Computed values

HSE06 ΔSCF predicts that an O atom (bonded to 2 Hf at 2.11 to 2.27 Å and 2 Zr at 2.15 to 2.22 Å; 2.5 Å from the defect's centre; 5.0 Å into the orthorhombic Hf0.5Zr0.5O2 from the interface) at an O vacancy (charge 0; 5.7 Å into the orthorhombic Hf0.5Zr0.5O2 from the interface) in a stack of orthorhombic Hf₀.₅Zr₀.₅O₂(100) slab supported on non-crystalline SiO₂ (remark: atoms' shifts narrowly missed their lab check; one small model of the interface; the alloy is an ordered stand-in) has a core-level O 1s binding-energy shift (relative to the mean line inside the orthorhombic Hf0.5Zr0.5O2 without the defect) of 0.13 eV.
rev-vdW-DF2 predicts that a single carbon atom substituted into the molybdenum lattice 1.4 Å beneath the (100) face (structural relaxation displaces carbon from the site) (remark: this method missed its lab check on pure metals; metastable, as a structure with a displaced host atom lies lower) has a ΔE for host + CH₄(g) → host with C in place of one Mo + 2 H₂(g) + Mo(s) of 2.01 eV and a segregation energy ΔE_seg referenced to a like site 4.6 Å beneath the surface (negative values favour this site) of -1.60 eV.
scalar-relativistic ωB97M-V predicts that an isolated pair of neutral S and Re atoms (lowest electronic state found, relative to the separate atoms) (remark: not checked against measurements; lacks spin-orbit coupling, which matters here) has a pair potential V(r) at r = 1.6 Å of 3.502 eV, a pair potential V(r) at r = 1.8 Å of -1.754 eV and a pair potential V(r) at r = 2 Å of -3.243 eV.
r2SCAN + T-matrix and Boltzmann transport gives a substitutional B impurity at the Ga site in α-gallium(III) oxide in #167 (charge state 0, optimized geometry with off-center B, 1E20 defects/cc, directional average) (remark: this method missed its lab check; the change in the bonds probably reaches beyond the atoms calculated) a lattice thermal conductivity κL at 300 K in the mass-only approximation for defect scattering of 15.8 W/m-K and a lattice thermal conductivity at 300 K with defect scattering from force-constant changes only of 13.7 W/m-K.
ωB97M-V/SMD//B3LYP-D4 with no outer waters gives the [CdF(H₂O)₅]⁺ cation in water (singlet state, octahedral geometry) a Wiberg bond index (WBI) between Cd and F of 0.17, a minimum Cd–water Wiberg bond order of 0.09 and a highest WBI among the Cd–H2O bonds of 0.10.
RPBE//rev-vdW-DF2 gives CH₃N(CH₂)CH₂CHN(CH₂)CH₃* → CH₃NCH₂CHN(CH₂)CH₃* + CH₂* on Co/Si-terminated CoSi(100) an activation energy from the adsorbed reactant of 1.03 eV.
r²SCAN predicts that the vacancy–Ge complex (Va_O–Ge_Zr) in baddeleyite (zirconium dioxide) (q = +2, 3-fold coordinated O site, host O–Zr bond lengths 2.05–2.16 Å) (remark: such values missed their lab check) has an O 1s initial-state CLS (binding-energy scale, perfect-crystal reference) of one atom at a distance of 4.0 Å from the defect centre of 0.74 eV and an O 1s initial-state CLS (binding-energy scale, perfect-crystal reference) of one atom at a distance of 4.9 Å from the defect centre of 0.58 eV.
ωB97M-V/C-PCM//B3LYP-D4 gives Si–O bond cleavage in Si(OSiH₃)F₂-OSiH₃ (SiO₂ cluster model) by HF with HCl in aqueous solution (extra explicit H2O: 3, etchant: 1 mol/L, preassociated, mechanism: associative) (remark: this method missed its lab check) a Gibbs free energy of association of the separated reactants into the reactant complex at 25 °C of 31.2 kJ/mol, a G_rel of the Si–F bond-forming, H-transfer transition state TS1 (25 °C, zero at separated reactants) of 61.0 kJ/mol, a relative Gibbs energy of intermediate 1 (adduct, 25 °C, separated reactants = 0) of 51.2 kJ/mol, a relative free energy of the second transition structure (H transfer) at 25 °C, with the sum of the isolated reactants set to zero of 53.8 kJ/mol, a G(INT2, adduct) − G(separated reactants) at 25 °C of 40.3 kJ/mol and a free energy of the third transition state (Si-O bond breaking) with respect to the isolated reactants at 25 °C of 53.6 kJ/mol.
transition-state theory on rev-vdW-DF2//r2SCAN+rVV10 gives (cyclopentadienyl)tris(dimethylamido)hafnium adsorbed on a full inhibitor layer of methanesulfonic acid (bound by MeSO3H + OH* → CH3SO3* + H2O; 4.2 per nm²), less one molecule per cell, on amorphous HfO2 with 6.7 OH per nm² (1.19 nm² cell, gas at 10 Pa) (remark: not checked against measurements; one patch of a glass that a learned potential made; the reference layer relaxed to a lower form; with estimated vibrations) a log₁₀ of the equilibrium fractional surface coverage of the undissociated molecule at 250 °C, reactions excluded of -9.0.
rev-vdW-DF2 gives SiCl2OC(CH3)(CHC(CH3)(O)) adsorbed on Ru/Si-terminated CsCl-type RuSi(110) (remark: this method missed its lab check) a formation energy, gas references CH₄, H₂O, SiH₄, HCl and H₂ of 1.15 eV.
B2GP-PLYP-D3(BJ)//ωB97X-D3(BJ) predicts that dissociative electron ionisation of isolated B(SiH₃)₂ (products: B(SiH₃), SiH₃⁺, 2 e⁻) (remark: not checked against measurements; a structure keeps a stray imaginary mode) has a thermodynamic energy threshold E_thr at 0 K of 11.39 eV.
HSE06 ΔSCF predicts that an N atom (bonded to 3 Si at 1.76 to 1.80 Å; 1.8 Å into the amorphous Si3N4 from the interface) in a stack of Si₃N₄ layer on the (11̄00) surface of GaN (remark: atoms' shifts narrowly missed their lab check; one small model of the interface; includes this model's interface dipole) has a ΔEB(N 1s) referenced to the average line position inside the GaN of -0.45 eV.
r²SCAN gives nickel monoaluminide in #221 (uniaxial tension along [111] superimposed on a constant hydrostatic tensile stress of 2 GPa, other stress components relaxed, stress and strain relative to the hydrostatic state) (remark: past the first instability in r2SCAN) an enthalpy per atom at 27.5% tensile strain relative to zero strain of 363.1 meV per atom and an enthalpy per atom at 30% tensile strain relative to zero strain of 403.0 meV per atom.
transition-state theory on r2SCAN+rVV10 predicts that RuO4 adsorbed on a full inhibitor layer of butanal (bound by butanal → C4H7O* + ½ H2; 5.6 per nm²) on clean TiN (100) facet (1.78 nm² supercell, gas pressure 10 Pa) (remark: not checked against measurements; each molecule is taken to wait as the bound ion; the adsorbed precursor is ionized, so this holds only at about one per cell; with estimated vibrations) has a log₁₀ of the equilibrium fractional surface coverage of the undissociated molecule at 250 °C, reactions excluded of -2.0.
DD-RSH-CAM gives a substitutional Cl impurity at the S site in wurtzite cadmium sulphide in #186 (remark: this method missed its lab check) a highest stable defect charge state of 1 e and a lowest stable defect charge state of 0.00 e.
PBEsol ΔSCF on r2SCAN+rVV10 geometries predicts that a Ga atom (in C4H10Ga; bonded to 2 C, and to 2 O of the surface) of the adsorbed product of the step O-H* + GaEt3 → O-GaEt2* + C2H6 on hydroxyl-covered (0001) face of alpha-Al₂O₃ bearing 15.3 bridged OH groups per square nanometre (at a coverage of 0.73/nm²) (remark: its lab check passed, but had no case like this; its calibration, in a metal, may not carry over; the product may have lower forms) has a Ga 2p3/2 binding energy (referenced to the vacuum level of the adsorbate-free surface, calibrated to one measured line) of 1120.58 eV.
rev-vdW-DF2 predicts that OH-for-S substitution in a free-standing octahedral (1T) PtS₂ monolayer (remark: its spin or shape changed in this method; not checked against measurements) has a formation energy when neutral (from O2 gas, H2 gas and α-S) of -0.50 eV.
LDA gives the polar Pca2₁ phase of Hf₀.₅Zr₀.₅O₂ with 9.38 cat.% Ce (zero stress, single Zr₁₅Hf₁₄Ce₃O₆₄ SQS, homogeneous polarization switching via Pbcm, O ions crossing the cation planes) (remark: not checked against measurements) a ferroelectric switching barrier of 145.8 meV per formula unit, an energy difference between the reversed and initial states at fixed dopant positions of 0.0 meV per formula unit and a Ps along c (ΔP/2) of 70.2 μC/cm².
r2SCAN+rVV10 gives w-AlN with mutually compensating cation and nitrogen vacancies (4.17% and 4.17% of the respective sublattices) (Al₄₆N₄₆ cell at its equilibrium lattice parameters) a lattice parameter a of 3.123 Å and a cell parameter c of 4.979 Å.
optB88-vdW//r2SCAN+rVV10 gives the reaction C6H15OSi* + H* → C6H16OSi at a full inhibitor layer of (tert-butyl)(dimethylamino)dimethylsilane (bound by SiMe2(tBu)(NMe2) + H* → SiC6H15* + C2H7N; 2.1 per nm²) on amorphous SiO₂ with 4.1 OH/nm² (1.45 nm² supercell) (remark: r2SCAN+rVV10 missed its lab check on layers' densities and losses; one patch of a glass that a learned potential made; the slab has a lower form) a ΔEr (gaseous product desorbed) of 2.57 eV.
PBEsol gives tetragonal (P42/nmc) HfO2 with Sc on 3.12% of the cation sites and H on 1.56% of the anion sites (stress-free, one quasi-random Hf31ScO63H cell) (remark: not checked against measurements) a short lattice constant of the pseudocubic cell of 5.043 Å, a length of the middle pseudocubic axis of 5.043 Å and a longest pseudocubic lattice constant of 5.160 Å.
optB88-vdW//rev-vdW-DF2 gives Pt(PF₃)* dissociation into Pt* and PF₃* on Si-terminated PtSi(011) (b < a < c setting) (remark: the same calculation in rev-vdW-DF2 missed its lab check) an activation energy from the adsorbed reactant of 1.48 eV.
HSE06 predicts that Br on O's site in ZnInGaO4 in R3m (on the 3a site with 1 Ga + 3 Zn neighbours at a mean 1.98 Å) (remark: a further charge may be stable; this method missed its lab check) has a highest stable defect charge state of 1 e and a lowest stable defect charge state of 0.00 e.
PBEsol with a finer k-mesh on r2SCAN+rVV10 geometries gives a shorted capacitor of polar (Pca21) Hf0.5Zr0.5O2 (111) between Ru(0001) electrodes (6 cation planes thick, ordered alloy, hcp Ru strained to fit the film, abrupt single-domain model, polarization counted from cubic fluorite, with Si in place of all the outermost cations at its top interface, polarized toward the top interface) (remark: the same calculation in HSE06 missed its lab check; the film became distorted at an interface) an electron Schottky barrier height with polarization pointing away from the interface of 1.59 eV, an electron Schottky barrier height with polarization pointing toward the interface of 2.00 eV, a hole SBH at the interface on the tail side of the polarization vector of 2.31 eV and a Φp (P pointing toward the interface) of 1.91 eV.